With r2SCAN+rVV10, we obtain for the reaction O-H* + Ru(dmbd)(CO)3 → O-Ru(CO)3(dmbd·H)* (Ru(dmbd)(CO)3 = tricarbonyl(2,3-dimethylbutadiene)ruthenium) at a full inhibitor layer of (dimethylamino)trimethylsilane (bound by SiMe3(NMe2) + H* → SiC3H9* + C2H7N; 0.7 per nm²) on methylated amorphous SiO2 (a model of SiOCH), with 2.8 Si-CH3 and 1.4 OH per nm² (1.45 nm² cell) (remark: an unconfirmed saddle; one patch of a glass that a learned potential made; the slab may have a lower form) a length of the reacting H–C bond in the transition-state structure of 1.28 angstrom, a length of the reacting Ru–O bond in the transition-state structure of 2.89 angstrom, a length of the reacting O–H bond in the transition-state structure of 1.44 angstrom and a length of the reacting Ru–C bond in the transition-state structure of 2.37 angstrom.